Simulation summary

crystal & space group & method & volume [Å³ per atom] \\
\hline
tetragonal WCu8 & I4/mmm, #139 & PET-OMat-S (machine-learned potential) & 12.5 \\
trigonal Hf2TiSe3Te3 & P3m1, #156 & r2SCAN+D3(BJ) & 26.8 \\